## hydroxylated (101) surface of α-cristobalite SiO<sub>2</sub>, 4.9 OH nm⁻², all single silanols, reaction O-Sb(OEt)2* → O-Sb(OH)(OEt)* + CH2=CH2 (alkene elimination; following O-H* + Sb(OEt)3 → O-Sb(OEt)2* + EtOH; the grafted Sb is bonded to one O of the surface), periodic surface cell, 1.63 nm²
transition-state theory on RPBE//r²SCAN+rVV10 results
remark: not checked against measurements
decadic logarithm of the kinetic constant for passing over the barrier, k in s⁻¹, at 100 °C: -12.1
decadic logarithm of the kinetic constant for passing over the barrier, k in s⁻¹, at 200 °C: -6.8
decadic logarithm of the kinetic constant for passing over the barrier, k in s⁻¹, at 300 °C: -3.4
decadic logarithm of the kinetic constant for passing over the barrier, k in s⁻¹, at 400 °C: -0.9

## rhombohedral barium metatitanate, Ti-site Ru (Ru<sub>Ti</sub>)
DD-RSH-CAM results
highest stable defect charge state: 3 e
lowest value of q among the stable charge states: -2 e

## interstitial O near the interface of amorphous SiO<sub>2</sub> on amorphous InGaZnO<sub>4</sub> (model 2), defect bonded to 2 In and 1 Zn at q = +2 and to 2 In and 1 Zn at q = -2, located in amorphous InGaZnO<sub>4</sub> 4.0 Å from interface 2
HISS results
remark: one site in one model; the defect moves or rebonds away from this site; not converged with the cell's size; the same calculation in HSE06 missed its lab check
(0/-2) charge transition level above the VBM of amorphous InGaZnO<sub>4</sub>: 2.38 eV

## interstitial hydrogen in amorphous indium tin zinc oxide (In:Sn:Zn = 4:1:1), realization no. 1 of the 150-atom cell, electron chemical potential at the CBM, atomic reference ½H<sub>2</sub>
r²SCAN results
remark: a learned potential made the glass; not checked against measurements; the trap may ionise in a larger cell; includes a lasting rearrangement of the glass
energy of formation at the most favourable site as a hydroxyl group with two neighbouring trapped electrons (charge -1): 0.43 eV